Crystal & Space group & Method & Result \\
\hline
LuSe$_{2}$ & Immm & DFT-r2SCAN & C* value in CIELAB colour space 20; plasma frequency anisotropy ω$_{p}$,mid/ω$_{p}$,max along the principal axes 0.32; plasmonic FOM (−Re ε/Im ε) at 1064 nm 1.10 \\
TiSBr & Pmmn & r2SCAN+rVV10 & C* value in CIELAB colour space 5; lightness L* 56; a* (+ red, − green) -2; CIE b* -5; smallest eigenvalue of the plasma frequency tensor 0.24 eV; plasma frequency anisotropy ω$_{p}$,mid/ω$_{p}$,max along the principal axes 0.43 \\
FeCo2Si6 & I4/mmm & DFT-r2SCAN & C* value in CIELAB colour space 15; lightness L* 64; a* (+ red, − green) 14; CIE b* 6; smallest eigenvalue of the plasma frequency tensor 4.35 eV; plasma frequency anisotropy ω$_{p}$,mid/ω$_{p}$,max along the principal axes 0.90 \\
TaCoZn2 & Fm-3m & DFT-r2SCAN & C* value in CIELAB colour space 3; lightness L* 77; a* (+ red, − green) -2; CIE b* -1; smallest eigenvalue of the plasma frequency tensor 2.98 eV; plasma frequency anisotropy ω$_{p}$,mid/ω$_{p}$,max along the principal axes 0.89 \\
LiCoGa$_{2}$ & Fm-3m & r2SCAN+rVV10 & C* value in CIELAB colour space 9; lightness L* 76; a* (+ red, − green) -4; CIE b* 8; smallest eigenvalue of the plasma frequency tensor 4.95 eV; plasma frequency anisotropy ω$_{p}$,mid/ω$_{p}$,max along the principal axes 1 \\